| compound | system | method | remark | result |
|---|---|---|---|---|
| the reaction AlH2I* → AlHI* + H* on Mo(110) | - | rev-vdW-DF2 | this method missed its lab check | E$_{TS}$ − E(gas-phase reactant) -3.68 eV |
| H-transfer step from adsorbed CHF$_{3}$ to the Rh(111) surface, CHF$_{3}$* → CF$_{3}$* + H* | - | RPBE//rev-vdW-DF2 | - | E$_{TS}$ − E(gas-phase reactant) 1.35 eV |
| reaction Cu(acac)2* → Cu(CH3C(O)CHC(CH2)O)(acac)* + H* on Al-terminated θ-CuAl2(001) precovered with 5.5 CH3 per nm² | 1.83 nm² cell, acac: acetylacetonate | optB88-vdW//rev-vdW-DF2 | the same calculation in rev-vdW-DF2 missed its lab check on clean surfaces' barriers; the surface itself rearranges; the layer rearranges into a higher form than its reference, and a lower one may exist | E$_{TS}$ − E(gas-phase reactant) -2.70 eV; E$_{TS}$(covered) − E$_{TS}$(clean), both relative to the gas phase 1.09 eV |
| the reaction SiH3OCH(CH2N(CH3)2)(CH3)* → SiH2OCH(CH2N(CH3)2)(CH3)* + H* on Ni/Si-terminated NiSi(111) | - | RPBE//rev-vdW-DF2 | the saddle has no imaginary mode on a rigid slab; it probably has a faster way to split; DFT didn't follow the whole path | E$_{TS}$ − E(gas-phase reactant) 1.05 eV |
| surface decomposition of SiF2I2* to SiFI2* + F* on the Si termination of tetragonal-phase WSi2(112) | - | RPBE//rev-vdW-DF2 | a lower path, on which other bonds change too, may exist | E$_{TS}$ − E(gas-phase reactant) 1.37 eV |
| CO$_{2}$* → CO* + O* on Si-terminated tetragonal MoSi$_{2}$(112) with 7.3 O/nm² preadsorbed | 1.24 nm² cell | rev-vdW-DF2 | this method missed its lab check on clean surfaces' barriers; the layer has a lower arrangement that the search missed; the surface itself rearranges; counts from the reactant's rearranged layer; the top may be too high, as its layer is in a higher form than the reactant's; may include a further rebuilding of the surface; any barrier to entering the layer is left out; only an estimate, as no saddle converged | E$_{TS}$ − E(gas-phase reactant) -0.78 eV |
| O$_{2}$* dissociation to 2 O* on acac/Ir(111) at 3.1 acac/nm² | 1.61 nm² cell, acac: acetylacetonate | RPBE//rev-vdW-DF2 | the layer has a lower arrangement that the search missed; the barrier may be far too high, as the path may not begin at the reactant's lowest pose; counts from the reactant's rearranged layer; the top may be too high, as its layer is in a higher form than the reactant's; the search may have missed a lower arrangement of the layer; any barrier to entering the layer is left out | E$_{TS}$ − E(gas-phase reactant) -0.28 eV |
| the reaction SiI3N(C(CH3)(NCH(CH3)2))(CH(CH3)2)* → iPr-amd* + SiI3* on Co/Si-terminated CoSi(100) | iPr-amd: N,N'-diisopropylacetamidinate | optB88-vdW//rev-vdW-DF2 | the same calculation in rev-vdW-DF2 missed its lab check; only an estimate, as no saddle converged | E$_{TS}$ − E(gas-phase reactant) -0.72 eV |
| surface reaction N$_{2}$H$_{4}$(ads) → 2 NH$_{2}$(ads) on Ru(0001) with 1.9 preadsorbed Cp ligands per nm² | 1.59 nm² cell | RPBE//rev-vdW-DF2 | any barrier to entering the layer is left out | E$_{TS}$ − E(gas-phase reactant) 0.09 eV |
| the reaction cyclo[C(CH2CH3)(SiCl3)CHCHCHCH]* → (EtCp)* + SiCl3* on Si-terminated NiSi2(111) | - | RPBE//rev-vdW-DF2 | - | E$_{TS}$ − E(gas-phase reactant) 1.60 eV |
| SiF2I2* → SiFI2* + F* step on the Si-terminated RhSi(011) slab (MnP prototype, axes b < a < c) | - | RPBE//rev-vdW-DF2 | the path may rise further; only an estimate, as no saddle converged; further bonds break past the saddle | E$_{TS}$ − E(gas-phase reactant) 0.59 eV |
| the reaction Co(tmeda)Cl2* → Co(CH3N(CH3)CH2CHN(CH3)CH3)Cl2* + H* on Al/Co-terminated CoAl(110) | tmeda: tetramethylethylenediamine | RPBE//rev-vdW-DF2 | - | E$_{TS}$ − E(gas-phase reactant) 2.21 eV |